C10H10Br2N2Pd (C2/m), (100) biaxial strain, ε = -2%; rVV10 (remark: doubtful); directionally averaged hole effective mass (harmonic mean): 3.003 m_0
Mo3Se2S2Te2 (Cm), under 1.5 GPa pressure; r²SCAN+SOC; directionally averaged hole effective mass (harmonic mean): 0.905 m_0
Zn2Sc3AlO8 (R-3m), on the lattice of Zn2Ga3AlO8; PBEsol; directionally averaged hole effective mass (harmonic mean): 0.915 m_0
C6H6N2O2Te (P-1), +2% biaxial strain in the (001) plane; rVV10; directionally averaged hole effective mass (harmonic mean): 2.292 m_0; total energy per atom referenced to zero strain: 0.425 meV atom⁻¹; mean biaxial stress (tension positive): 0.312 GPa
LaSrPSe (R3m); mTASK; directionally averaged hole effective mass (harmonic mean): 0.769 m_0
Mg3CrO6 (R3); MS2; directionally averaged hole effective mass (harmonic mean): 1.453 m_0
AlInO3 (R3c); SCAN+rVV10; directionally averaged hole effective mass (harmonic mean): 2.654 m_0
PtZr3S8 (P-3m1); r²SCAN+D3(BJ); directionally averaged hole effective mass (harmonic mean): 1.214 m_0
Zr3Ca4O10 (I4/mmm), under 2 GPa pressure; PBEsol; directionally averaged hole effective mass (harmonic mean): 1.365 m_0
C12H6N2O2S (P2_1/c); HSE06+D3 (remark: doubtful: the result may have an error that comes from the set-up or the analysis); directionally averaged hole effective mass (harmonic mean): 3.798 m_0
C14H8S6 (P2_1/c), under 4 GPa pressure; rVV10; directionally averaged hole effective mass (harmonic mean): 1.745 m_0
LuF3 (P6_3/mmc); PBEsol (remark: doubtful: two programs disagree under PBEsol); directionally averaged hole effective mass (harmonic mean): 2.152 m_0
C10H8I2N2Pt (C2/c), under 4 GPa pressure; HSE03 (remark: doubtful); directionally averaged hole effective mass (harmonic mean): 1.946 m_0
Sn2SrRb2Se4 (C2/m); r2SCAN (remark: doubtful); directionally averaged hole effective mass (harmonic mean): 0.634 m_0
VTaO5 (Pmc2_1), (001) biaxial strain, ε = +1.5%; LDA (remark: doubtful); directionally averaged hole effective mass (harmonic mean): 5.592 m_0
MgLa2SiSe6 (R-3); GAM; directionally averaged hole effective mass (harmonic mean): 0.426 m_0